DFT results

According to HSE06@PBE, ordered Hf$_{0.5}$Zr$_{0.5}$O$_2$ (space group Pc, #7) (-1.6% (001) biaxial strain) has a calculated band gap of 6.03 eV.